Calculated properties

[rev-vdW-DF2] reaction Al(hfac)I* → Al(hfac)* + I* on Al/Cu-terminated η2-CuAl(001) (axes b < c < a), hfac: hexafluoroacetylacetonate (remark: this method puts whole depositions too far uphill): ΔrE for separately adsorbed species = 0.32 eV
[rev-vdW-DF2] a 4-atom Zn cluster on Si(111), with one CH3 on each top Si atom, lowest form found, unreacted with the surface (remark: the same calculation in r2SCAN+rVV10 missed its lab check; may include a change of the surface itself): ΔE for detaching one adatom to infinite separation on the surface = 0.38 eV
[ωB97X-D3(BJ)] gaseous Hf(NHtBu)(OMe)3⁺, doublet, cation of: (tert-butylamido)trimethoxohafnium: zero-point vibrational energy (ZPVE) = 7.165 eV
[HISS] wurtzite AlN (P63mc), point defect Li_Al, net spin 3 μB at charge +1 and 2 μB at charge 0, in a metastable form at charge 0 (remark: the spin is unsure; such values missed their lab check): PL FWHM (0 K, electron capture, initial charge +1) = 0.59 eV